trigonal GaAl2PAs2 in P3m1 by DFT (PBEsol) (remark: without LO-TO splitting) => ω_max(Γ) 410 cm⁻¹
trigonal Co4Ag3Al7 in P3m1 by SevenNet-l3i5 (machine-learned potential) => elastic stiffness coefficient c44 31.76 GPa, polycrystalline Poisson's ratio ν (Hill average) 0.375, longitudinal sound speed in the polycrystalline material 5.294 km/s, polycrystalline transverse sound velocity 2.366 km/s, Debye temperature from elastic constants 323.8 K
cubic LiPt7 in Fm-3m, +1.6% strain along [110], no Poisson relaxation by DFT (PBE) => near-Fermi-level density of states (DOS, window half-width ≈ 0.2 eV) 1.185 states/eV per atom, strain energy Es 3.797 meV atom⁻¹, uniaxial stress (tension positive) 4.936 GPa
orthorhombic Nb3MoO8 in Cmmm by PET-OMat-S (machine-learned potential) => incompressibility 195 GPa
tetragonal Ga2AlAs3 in I-4m2 by PET-OMat-S (machine-learned potential) => volume per atom 24 Å^3/atom
trigonal Cd5ZnS5Se in P3m1 by Stillinger-Weber (force field) (remark: without LO-TO splitting) => ω_max(Γ) 417 cm⁻¹
2H delafossite CuGaO2, biaxial ε∥ = -0.5%, (11-20) plane by DFT-LDA => conduction-band effective mass 0.50 m_e
wurtzite InSb in P63mc, +2.25% shear strain between [0001] and [11-20] by r2SCAN meta-GGA (remark: doubtful: the gap is so narrow that the bands may be crossed or inverted) => calculated lowest direct bandgap 0.082 eV; vs experiment: unstrained InSb (F-43m): band gap = 0.17 eV (298 K, direct)
rhombohedral InBNSb in R3m, uniaxial strain ε = -0.75% along [11-20] by PBE+D4 => near-Fermi-level density of states (DOS, window half-width ≈ 0.2 eV) 0.124 states/eV per atom
orthorhombic VTa2NbSe8 in Pmmm by r2SCAN meta-GGA => net magnetization 0.2 μ_B/atom
tetragonal ordered Hg0.25Zn0.75S in P-4m2, biaxial ε∥ = +1.2%, (001) plane by DFT (PBE) => calculated VBM–CBM gap 1.2 eV
trigonal InGa2Al3N6 in P3m1, uniaxial strain ε = -1% along [0001] by DFT (PBEsol) => average lateral strain 0.233 %